formula  symmetry  case  method  remark  result
AlRu  Pm-3m  Ni solute, chemical-potential range limited by precipitation of the pure elements or by vacancies forming spontaneously, without other compounds as competing phases  r²SCAN  this method missed its lab check  equilibrium activation energy for diffusion by the Ru vacancy mechanism, relative to its most stable site (Ru-rich limit) 3.96 eV; activation energy for Ru-vacancy-mediated diffusion at equilibrium under Al-rich conditions, referenced to the most stable site 2.53 eV
RuTi  Pm-3m  Co solute, chemical-potential range limited by precipitation of the pure elements or by vacancies forming spontaneously, without other compounds as competing phases  RPBE on r2SCAN geometries  the same calculation in r2SCAN missed its lab check; this route is in doubt  equilibrium activation energy for diffusion by the Ru vacancy mechanism, relative to its most stable site (Ru-rich limit) 6.63 eV; activation energy for Ti-vacancy-mediated diffusion at equilibrium under Ru-rich conditions, referenced to the most stable site 4.58 eV; activation energy for Ru-vacancy-mediated diffusion at equilibrium under Ti-rich conditions, referenced to the most stable site 4.82 eV; equilibrium activation energy for diffusion by the Ti vacancy mechanism, relative to its most stable site (Ti-rich limit) 8.70 eV